{"compound": "AgNiIrF₆", "space_group": "P3̄1c", "method": "r2SCAN+U", "largest spin moment within a sphere [μB]": 1.75}
{"compound": "C₂₀H₁₀O₁₈Sm₂", "space_group": "P1̄", "method": "r2SCAN+rVV10", "electrons per atom (filled shells, Sm 5d)": 1.2, "band centre from the valence band top (filled shells, Sm 5d) [eV]": -4.07, "electrons per atom (filled shells, H 1s)": 0.5, "band centre from the valence band top (filled shells, H 1s) [eV]": -6.46, "electrons per atom (filled shells, C 2p)": 2.4, "band centre from the valence band top (filled shells, C 2p) [eV]": -5.16}
{"compound": "Y₅AuIn₄", "space_group": "P4/mmm", "method": "r²SCAN", "mean Bader charge (Y) [e]": 1.47, "mean Bader charge (Au) [e]": -1.79, "mean Bader charge (In) [e]": -1.39}
{"compound": "MgNpBr₆", "space_group": "C2/m", "method": "r2SCAN+rVV10", "sizes of spin moments (with spin-orbit coupling, Np) [μB]": 2.81}
{"compound": "Cu₃PSe₃S", "space_group": "Cm", "method": "r²SCAN", "hole mass (at 4° from the normal to the bc plane) [m_e]": 0.26, "hole mass (along b) [m_e]": 1.2, "hole mass (at 4° from c) [m_e]": 1.4}
{"compound": "FePd₁₂In₃", "space_group": "P4/mmm", "method": "r²SCAN", "bulk modulus [GPa]": 165}
{"compound": "MgCoRuGe", "space_group": "F4̄3m", "method": "r²SCAN", "bulk modulus [GPa]": 154}
{"compound": "BaIr₂Ga₃", "space_group": "Cmcm", "method": "r²SCAN", "shear modulus [GPa]": 51.6, "Young's modulus [GPa]": 134, "Poisson ratio": 0.30, "density [g/cm³]": 10.3, "hydrostatic bulk modulus [GPa]": 111, "universal anisotropy index": 0.66}
{"compound": "NaCa4(BO3)3", "space_group": "Ama2", "method": "r²SCAN", "electron mass (along b) [m_e]": 0.52, "electron mass (along a) [m_e]": 0.58, "electron mass (along c) [m_e]": 0.68}
{"compound": "La3Ag2Ga7", "space_group": "R-3m", "method": "r²SCAN", "mean Bader basin volume (La) [Å³]": 23.1, "mean Bader basin volume (Ag) [Å³]": 20.3, "mean Bader basin volume (Ga) [Å³]": 19.7}
{"compound": "MgRhAs", "space_group": "P-62m", "method": "r²SCAN", "reflectance (450 nm) [%]": 39, "reflectance (550 nm) [%]": 40, "reflectance (633 nm) [%]": 53, "reflectance (650 nm) [%]": 54}
{"compound": "Sr4SbAsN", "space_group": "Cmcm", "method": "r2SCAN+rVV10", "mean Bader basin volume (Sr) [Å³]": 20.3, "mean Bader basin volume (Sb) [Å³]": 55.5, "mean Bader basin volume (As) [Å³]": 50.0, "mean Bader basin volume (N) [Å³]": 18.8}